With DFT-LDA, we obtain for CuB2O4 in C2/c (remark: not the ground state) a net magnetization of 0.00 μB per atom.
With DFT-LDA, we obtain for Ti5CrSe6 in P-31m a net magnetization of 0.10 μB per atom.
With r2SCAN meta-GGA, we obtain for ScIr2Pb in Fm-3m a net magnetization of 0.26 μB per atom.
Calculations on VInPF6 in P3 with TASK yield a net magnetization of 0.33 μB per atom.
With vdW-DF2, we obtain for 2H-VTe2 in P63/mmc a net magnetization of 0.34 μB per atom.
Calculations on Ba2MnZn2As2O2 in I4/mmm (+1% biaxial strain in the (001) plane, other dimensions held) with TM yield a net magnetization of 0.54 μB per atom.
With DFT (PBEsol), we obtain for YMn2Ga2 in I4/mmm (remark: not the ground state) a net magnetization of 0.91 μB per atom.
With r2SCAN meta-GGA, we obtain for GdSnN in P4/nmm (pressurized to 2 GPa) a net magnetization of 2.19 μB per atom.
Calculations on Ta6VCr2Co3 in Immm with r2SCAN meta-GGA (remark: doubtful) yield a net magnetization of 0.20 μB per atom.
Calculations on FeNi2Te3 in R-3c with r2SCAN+rVV10 yield a net magnetization of 0.40 μB per atom.
Calculations on CuNiH3 in Pm-3m (constrained to the LiNiH3 lattice) with r2SCAN meta-GGA yield a net magnetization of 0.00 μB per atom.
Calculations on Co3IrNi in Cm with DFT (PBEsol) yield a net magnetization of 1.07 μB per atom.
With r2SCAN meta-GGA, we obtain for Ru2Si3 in I4/mmm a net magnetization of 0.25 μB per atom.
With HISS, we obtain for SrCe3Hg4 in Im-3m a net magnetization of 0.43 μB per atom.
Calculations on EuBi2O4I in P4/mmm with LDA+U yield a net magnetization of 0.75 μB per atom.
Calculations on Mg2Sc2MoWO8 in C2/m with HISS (remark: not the ground state; doubtful: a reported test of magnetic order or of stability may not show what is said of it) yield a net magnetization of 0.00 μB per atom.